Computed values

At the r2SCAN level, Zr3Ru2WSi3 (space group No. 38) (remark: doubtful: it includes the strain energy of another functional's geometry) shows an energy of mixing from ZrRuSi and ZrWSi in the P-62m structure of -40.24 meV/atom.